First-principles data

With r2SCAN meta-GGA, we obtain for intermetallic V3Rh5 [Amm2, #38] a mean atomic volume of 13.5 Å3/atom.
Calculations on La12Pd5Sn [Immm] with r2SCAN meta-GGA yield a calculated band gap Eg of 0.00 eV.
Calculations on intermetallic Ni4PdPt4 [I4/mmm, #139] with r2SCAN meta-GGA yield a mean atomic volume of 13.5 Å3/atom.
Calculations on antiperovskite Fe3SnC [Pm-3m] with r2SCAN meta-GGA yield a number of electrons in occupied 3d states per Fe atom of 6.7, an EF-referenced center of mass of the occupied Fe 3d partial DOS of -2.98 eV, a number of electrons in occupied 5s states per Sn atom of 1.4, an EF-referenced center of mass of the occupied Sn 5s partial DOS of -9.11 eV, a number of electrons in occupied 5p states per Sn atom of 3.0 and an EF-referenced center of mass of the occupied Sn 5p partial DOS of -4.50 eV.
Calculations on ZrCrP [Pnma] with r2SCAN meta-GGA yield a Drude plasma energy ħΩ_p of 1.47 eV, a r.m.s. Fermi speed of 2.21 ×10⁵ m/s, a ρλ of 54.4 ×10⁻¹⁶ Ω m², a ħω_p,min of 1.33 eV, a highest plasma frequency ωp in any direction of 1.61 eV and a resistivity scaling figure of merit ρλ for the best axis of 47.1 ×10⁻¹⁶ Ω m².
Calculations on lanthanum yttrium antimonide (La2YSb3) [P-3m1, #164] with r2SCAN+rVV10 yield an orbital-resolved DOS at EF for La 5d (eV⁻¹ per La atom) of 0.098, an orbital-resolved DOS at EF for La 4f (eV⁻¹ per La atom) of 0.024, an orbital-resolved DOS at EF for Y 4d (eV⁻¹ per Y atom) of 0.082, an orbital-resolved DOS at EF for Sb 5s (eV⁻¹ per Sb atom) of 0.00 and an orbital-resolved DOS at EF for Sb 5p (eV⁻¹ per Sb atom) of 0.077.
With r2SCAN+rVV10 shifted to the HSE06 gap, we obtain for C17H16F2O2 [P-1, #2] a refractive index extrapolated to infinite wavelength of 1.72, a high-frequency dielectric constant of 2.94, an index of refraction n for 589 nm light of 1.76, an optical birefringence (λ → ∞) of 0.324, an optical birefringence at 589 nm of 0.375 and a reciprocal dispersive power of 22.
Calculations on magnesium titanium vanadium oxide (MgTi3V5O16) [P1, #1] with r2SCAN+U shifted to the HSE06 gap yield a calculated absorption edge offset above Eg of 0.07 eV, a photon energy hν at the 10 per micron onset of direct absorption of 1.76 eV, a direct absorption coefficient at 589 nm of 9.8 per μm and an ideal solar cell efficiency for a 0.5 μm thick absorber with direct absorption only of 29.9 %.